When Nb3CoNi2Si3 in P3m1 (+1% biaxial strain in the (0001) plane, other dimensions held) is calculated with v2-sregTM (remark: doubtful: the average over energy may be far from the value at the Fermi level itself, and can even change the other way), the D(E) averaged from about 0.2 eV below to about 0.2 eV above E_F is 0.528 states/eV per atom.
When Ba2SbSnAs in P2_1/m, #11 is calculated with r2SCAN, the volume is 39.2 Å³ per atom.
We ran HSEsol on Y4BiS3 in I4/mmm, #139 and found that its volume is 23.1 Å³ per atom.
We ran vdW-DF on C8H18N2O4 in C2/m (remark: doubtful) and found that its directional harmonic mean hole mass ⟨1/m_h*⟩⁻¹ is 4.292 m_0.